Computed values

At the non-spin-polarized r2SCAN+rVV10//rev-vdW-DF2 in VASP level, the dissociation of BH₂N(C(CH₃)(NCH₃))(CH₃)* into Me-amd* and BH₂* on Ru(0001) (Me-amd: N,N'-dimethylacetamidinate) (remark: the same calculation in rev-vdW-DF2 missed its lab check; these minima needn't be the lowest) shows a forward activation energy from the local minimum immediately preceding the transition state of 0.778 eV and an intrinsic reverse barrier from the local minimum adjoining the transition state on the product side of 0.376 eV. According to non-spin-polarized r2SCAN+rVV10//rev-vdW-DF2, the reaction Al(acac)Cl* → AlCl* + acac* on IrAl(110) (acac: acetylacetonate) (remark: the same calculation in rev-vdW-DF2 missed its lab check; these minima needn't be the lowest) has a forward activation energy from the local minimum immediately preceding the transition state of 0.769 eV and an intrinsic reverse barrier from the local minimum adjoining the transition state on the product side of 0.101 eV. According to non-spin-polarized r2SCAN+rVV10//rev-vdW-DF2, the reaction SiH2OCH(CH3)2* → CH3CH(CH3)O* + SiH2* on C54-TiSi2(131) (remark: the same calculation in rev-vdW-DF2 missed its lab check; these minima needn't be the lowest) has a forward activation energy from the local minimum immediately preceding the transition state of 0.266 eV and an intrinsic reverse barrier from the local minimum adjoining the transition state on the product side of 0.400 eV. At the non-spin-polarized r2SCAN+rVV10//rev-vdW-DF2 in VASP level, the Br-transfer step from adsorbed MoBr₂ to the Mo(110) surface, MoBr₂* → MoBr* + Br* (remark: the same calculation in rev-vdW-DF2 missed its lab check; these minima needn't be the lowest) shows a forward activation energy from the local minimum immediately preceding the transition state of 0.240 eV and an intrinsic reverse barrier from the local minimum adjoining the transition state on the product side of 0.398 eV. According to non-spin-polarized r2SCAN+rVV10//rev-vdW-DF2, the surface step C₂H₅* + O* → C₂H₄* + OH* on the (211) face of rhodium (remark: the same calculation in rev-vdW-DF2 missed its lab check; these minima needn't be the lowest) has a forward activation energy from the local minimum immediately preceding the transition state of 0.866 eV and an intrinsic reverse barrier from the local minimum adjoining the transition state on the product side of 1.020 eV. According to non-spin-polarized r2SCAN+rVV10//rev-vdW-DF2 in VASP, CCHCHCC(a) → CCHCHC(a) + C(a) on the iridium (211) surface (remark: the same calculation in rev-vdW-DF2 missed its lab check; these minima needn't be the lowest) has a forward activation energy from the local minimum immediately preceding the transition state of 1.001 eV and an intrinsic reverse barrier from the local minimum adjoining the transition state on the product side of 0.091 eV.